First-principles data

According to HSE06, Ba3YMo2O9 (C2/m, #12) has a computed minimum direct energy gap of 1.24 eV.
According to r2SCAN+U, YBiFe6(BO3)8 (P2, #3) has a bulk modulus K of 180 GPa.
At the r2SCAN level, Ti10BBi6 (P-31m, #162) shows a Ti 3d projected DOS at the Fermi level (states/eV per Ti atom) of 0.99, a B 2p projected DOS at the Fermi level (states/eV per B atom) of 0.058, a Bi 6s projected DOS at the Fermi level (states/eV per Bi atom) of 0.005 and a Bi 6p projected DOS at the Fermi level (states/eV per Bi atom) of 0.063.
According to r2SCAN, NbCuGaAl (Pmmm, #47) has a bulk modulus K of 151 GPa.
At the r2SCAN level, Sc4GeTe3 (I4/mmm, #139) shows a G-modulus of 41.4 GPa, a Young's modulus of elasticity of 103 GPa, a Poisson coefficient of 0.25, a density of 5.38 g/cm^3, an inverse volume compressibility of 67.2 GPa and a universal anisotropy factor AU of 0.82.
At the r2SCAN level, YMg2Pt3 (P4/mmm, #123) shows an interband part of Im ε(ω) at a photon energy of 0.5 eV of 79, an interband part of Im ε(ω) at a photon energy of 0.75 eV of 35, an interband part of Im ε(ω) at a photon energy of 1 eV of 23, an interband part of Im ε(ω) at a photon energy of 1.25 eV of 22, an interband part of Im ε(ω) at a photon energy of 1.5 eV of 21 and an interband part of Im ε(ω) at a photon energy of 2 eV of 13.
At the r2SCAN+rVV10 level, Cs5H2F3 (C2/m, #12) shows a splitting of the top two valence bands of 0.17 eV.
According to r2SCAN+rVV10 shifted to the HSE06 gap, Ba4BiAsO (Cmcm, #63) has a computed offset of the absorption onset above the band gap of 0.04 eV, a threshold energy for direct absorption of 10 per micrometer of 2.07 eV, an α_dir(589 nm) of 11 per μm and a photovoltaic efficiency limit of a 0.5 μm film from direct optical transitions of 31.3 %.
At the r2SCAN level, NbW6Mo (P4/mmm, #123) shows a per-atom electron population of the occupied Nb(4d) states of 4.3, an EF-referenced center of mass of the occupied Nb 4d partial DOS of -2.77 eV, a per-atom electron population of the occupied W(5d) states of 4.9, an EF-referenced center of mass of the occupied W 5d partial DOS of -2.91 eV, a per-atom electron population of the occupied Mo(4d) states of 5.2 and an EF-referenced center of mass of the occupied Mo 4d partial DOS of -3.01 eV.
According to r2SCAN, Ba4InBi (C2/c, #15) has a cell volume per atom of 49 Å³ per atom.
According to r2SCAN+rVV10, Y3Sb2As (P-3m1) has a ratio of absorption cross-section to particle volume for a small sphere suspended in water at wavelengths of 400 to 700 nm of 12 μm²/μm³ and a ratio of absorption cross-section to particle volume for a small sphere suspended in water at wavelengths of 700 to 1350 nm of 4.8 μm²/μm³.
At the r2SCAN+rVV10 level, C14H15N3 (P-1, #2) shows a cell volume per atom of 9 Å³ per atom.